Calculated properties

CH(ads) → C(ads) + H(ads) on CoAl(110) with Al/Co termination was studied in optB88-vdW//rev-vdW-DF2 (remark: not checked against measurements), where its reaction energy for separately adsorbed reactants and products equals -0.10 eV.

an unsupported 8-cation-layer Hf₀.₅Zr₀.₅O₂ (110) slab cleaved from the monoclinic P21/c phase (Hf and Zr in alternate planes, with 1 HF taken up on each face per 38 Å² cell) was studied in r2SCAN+rVV10 (remark: not checked against measurements; sensitive to the arrangement of H), where its deviation of the cation interplanar spacing d_1,2 from its bulk value (planes indexed from the higher-vacuum-level surface) equals -8.0 %, its deviation of the cation interplanar spacing d_2,3 from its bulk value (planes indexed from the higher-vacuum-level surface) equals 3.5 %, its deviation of the cation interplanar spacing d_3,4 from its bulk value (planes indexed from the higher-vacuum-level surface) equals -2.1 %, its deviation of the cation interplanar spacing d_4,5 from its bulk value (planes indexed from the higher-vacuum-level surface) equals 1.4 %, its deviation of the cation interplanar spacing d_5,6 from its bulk value (planes indexed from the higher-vacuum-level surface) equals -2.1 % and its deviation of the cation interplanar spacing d_6,7 from its bulk value (planes indexed from the higher-vacuum-level surface) equals 3.3 %.

Within optB86b-vdW, ZrSSe over SnS₂ (S, Zr and Se planes from the bottom up) under AbC AcB-to-AbC BaC sliding (sites lettered from the bottom, anions in capitals, strained to a common lattice) (remark: not checked against measurements) is found to have a unit-cell parameter of 3.688 Å, a Δ(V_vac,top − V_vac,bottom) of -55.1 mV and a reversible 2D polarisation P_⊥ (half the absolute change in perpendicular dipole moment per unit area) of 0.244 pC/m.

Within r²SCAN, an O atom (bonded to 3 In; 2.53 Å from the defect) at interstitial H (charge -1; as H on metal; nearest metals In at 1.7 Å, In at 2.0 Å, In at 3.1 Å, In at 3.5 Å and Ga at 3.7 Å) in amorphous In-Ga-Zn oxide (In:Ga:Zn = 10:1:1) (remark: such values missed their lab check; a learned potential made the glass; usually not the lowest form at this charge) is found to have an electric quadrupole coupling constant C_Q of the O-17 nucleus of 3.55 MHz and an asymmetry parameter of the nuclear quadrupole interaction of 0.13.

Within r²SCAN, hexagonal zinc sulfide in P6₃mc (wurtzite structure, in tension along [2-1-10], other stresses relaxed) is found to have a relative change in volume ΔV/V_0 under 30% tensile strain of 3.3 % and a relative change in volume ΔV/V_0 under 32.5% tensile strain of 2.8 %.

Within GGA-PBEsol, interstitial C at the 1/2⟨111⟩ 71° mixed dislocation in Ta in Im-3m (Burgers vector 1/2⟨111⟩, line along ⟨111⟩, glide plane (110), one defect per 8.5 Å of line) (remark: the same calculation in r2SCAN missed its lab check) is found to have a defect–dislocation binding energy, positive for attraction of 0.51 eV.

A C atom (bonded to 3 H and C) of intact adsorbed C2H5 on clean Cu(111) (coverage 1.14 per nm²) was studied in r2SCAN+rVV10, where its shortest C–H bond length equals 1.09 Å, its longest C–H bond length equals 1.10 Å, its internuclear distance of the carbon-carbon bond equals 1.54 Å and its height relative to the topmost heavy atom of the surface before adsorption equals 2.7 Å.

Within PBE0-D3(BJ)/SMD//B3LYP-D4, the aqueous cleavage of the Si-H bond of Si(OH)-H on an edge of a ten-atom cage cut from silicon and capped with H, as on a (100) face (a cluster model of silicon) by HF with H3O⁺ (3 further explicit waters, etchant at 1 mol/L, its parts already together, an alternative to the lowest path found, associative path) (remark: this method missed its lab check) is found to have a Gibbs free energy barrier at 25 °C (largest rise from the reactants or any preceding minimum) of 74.4 kJ/mol.